Simulation summary

Compound	Symmetry	Method	Result
TiNbTe4	C2/m	r2SCAN+rVV10	Ti–Te nearest-neighbor distance 2.77 Å; Nb–Te nearest-neighbor distance 2.80 Å
orthorhombic LaNi₄Ir	Cmmm, orthorhombic	r2SCAN	first-neighbor distance r(Ni–Ni) 2.44 Å; Ni–Ir nearest-neighbor distance 2.53 Å; La–Ni nearest-neighbor distance 2.90 Å
monoclinic Pb₂PaBr₈	C2/m, monoclinic	r2SCAN+rVV10	Pb–Br nearest-neighbor distance 2.71 Å; Pa–Br nearest-neighbor distance 2.80 Å
cubic Fr₂TlGdF₆	Fm3̄m, cubic	r2SCAN	Gd–F nearest-neighbor distance 2.21 Å; Tl–F nearest-neighbor distance 2.68 Å; Fr–F nearest-neighbor distance 3.46 Å
HgMnBr5	P-1	r2SCAN+U+rVV10	Mn–Br nearest-neighbor distance 2.47 Å; Hg–Br nearest-neighbor distance 2.65 Å
NiTiO3	P1	r2SCAN+U	Ti–O nearest-neighbor distance 1.84 Å; Ni–O nearest-neighbor distance 1.99 Å
monoclinic K₃Ag₂FeF₉	C2/m, monoclinic	r2SCAN+U	Fe–F nearest-neighbor distance 1.93 Å; Ag–F nearest-neighbor distance 2.15 Å; K–F nearest-neighbor distance 2.71 Å
SrNiBN	P4/nmm	r2SCAN	B–N nearest-neighbor distance 1.39 Å; Ni–B nearest-neighbor distance 2.14 Å; Sr–N nearest-neighbor distance 2.62 Å
orthorhombic Na₂AgCuCl₅	Cmc2₁, orthorhombic	r2SCAN+U	Cu–Cl nearest-neighbor distance 2.24 Å; Ag–Cl nearest-neighbor distance 2.59 Å; Na–Cl nearest-neighbor distance 2.71 Å
Fe2Rh9Pd	P4/mmm	r2SCAN	Fe–Rh nearest-neighbor distance 2.65 Å; first-neighbor distance r(Rh–Rh) 2.66 Å; Rh–Pd nearest-neighbor distance 2.68 Å
LaFeC2	P41	r2SCAN	first-neighbor distance r(C–C) 1.39 Å; Fe–C nearest-neighbor distance 1.98 Å; La–C nearest-neighbor distance 2.74 Å
orthorhombic NaAgFeCl₄	I2₁2₁2₁, orthorhombic	r2SCAN+U	Fe–Cl nearest-neighbor distance 2.34 Å; Ag–Cl nearest-neighbor distance 2.72 Å; Na–Cl nearest-neighbor distance 2.77 Å
monoclinic MgMoF₅	C2/c, monoclinic	r2SCAN+U	Mg–F nearest-neighbor distance 1.91 Å; Mo–F nearest-neighbor distance 2.04 Å
trigonal Co₂Al	P3̄m1, trigonal	r2SCAN	Co–Al nearest-neighbor distance 2.43 Å; first-neighbor distance r(Co–Co) 2.45 Å
K2Ga2As2O7	Imm2	r2SCAN	As–O nearest-neighbor distance 1.76 Å; Ga–O nearest-neighbor distance 1.81 Å; K–O nearest-neighbor distance 2.74 Å
rhombohedral YHfN₂	R3̄m, rhombohedral	r2SCAN	Hf–N nearest-neighbor distance 2.27 Å; Y–N nearest-neighbor distance 2.43 Å
tetragonal Ti₃ZnGa₂	P4/mmm, tetragonal	r2SCAN	Ti–Ga nearest-neighbor distance 2.79 Å; Ti–Zn nearest-neighbor distance 2.79 Å
cubic HfTaFeCo	F4̄3m, cubic	r2SCAN	Hf–Co nearest-neighbor distance 2.69 Å; Hf–Fe nearest-neighbor distance 2.69 Å; Ta–Fe nearest-neighbor distance 2.69 Å
monoclinic Y₃PtAl₃	C2/m, monoclinic	r2SCAN	Pt–Al nearest-neighbor distance 2.52 Å; first-neighbor distance r(Al–Al) 2.61 Å; Y–Pt nearest-neighbor distance 3.03 Å; Y–Al nearest-neighbor distance 3.08 Å
trigonal TlPbRuCl₆	P3̄1c, trigonal	r2SCAN+rVV10	Ru–Cl nearest-neighbor distance 2.37 Å; Pb–Cl nearest-neighbor distance 2.89 Å; Tl–Cl nearest-neighbor distance 3.11 Å
hexagonal Ti₄GeC₂S	P6̄m2, hexagonal	r2SCAN	Ti–C nearest-neighbor distance 2.13 Å; Ti–S nearest-neighbor distance 2.49 Å; Ti–Ge nearest-neighbor distance 2.75 Å
C10H4N2S6	P-1	r2SCAN+rVV10	C–H nearest-neighbor distance 1.09 Å; C–N nearest-neighbor distance 1.16 Å; first-neighbor distance r(C–C) 1.35 Å; C–S nearest-neighbor distance 1.73 Å
MgMnNi2C	P4/mmm	r2SCAN	Mn–C nearest-neighbor distance 1.91 Å; Ni–C nearest-neighbor distance 1.93 Å; Mg–Ni nearest-neighbor distance 2.72 Å
orthorhombic CsAlBr₄	Pnma, orthorhombic	r2SCAN+rVV10	Al–Br nearest-neighbor distance 2.30 Å; Cs–Br nearest-neighbor distance 3.66 Å
orthorhombic Ba₃CuSi₂	Pnma, orthorhombic	r2SCAN	Cu–Si nearest-neighbor distance 2.51 Å; Ba–Si nearest-neighbor distance 3.26 Å; Ba–Cu nearest-neighbor distance 3.27 Å
UPu2Cl8	C2/m	r2SCAN+rVV10	Pu–Cl nearest-neighbor distance 2.77 Å; U–Cl nearest-neighbor distance 2.86 Å
orthorhombic LiY₄CuO₈	Cmmm, orthorhombic	r2SCAN	Cu–O nearest-neighbor distance 1.84 Å; Li–O nearest-neighbor distance 1.99 Å; Y–O nearest-neighbor distance 2.24 Å
tetragonal CoPd₄Pt₄	I4/mmm, tetragonal	r2SCAN	first-neighbor distance r(Pt–Pt) 2.69 Å; Co–Pd nearest-neighbor distance 2.72 Å
rhombohedral MgRh₂Sn₄	R3̄m, rhombohedral	r2SCAN	Rh–Sn nearest-neighbor distance 2.71 Å; Mg–Rh nearest-neighbor distance 2.72 Å
triclinic La₆CoCl₁₀	P1̄, triclinic	r2SCAN+rVV10	La–Co nearest-neighbor distance 2.53 Å; La–Cl nearest-neighbor distance 2.85 Å
tetragonal YCo₂Al₂	I4/mmm, tetragonal	r2SCAN	Co–Al nearest-neighbor distance 2.34 Å; Y–Co nearest-neighbor distance 3.04 Å
Na2MnAuBr6	P1	r2SCAN+U+rVV10	Au–Br nearest-neighbor distance 2.42 Å; Mn–Br nearest-neighbor distance 2.50 Å; Na–Br nearest-neighbor distance 2.80 Å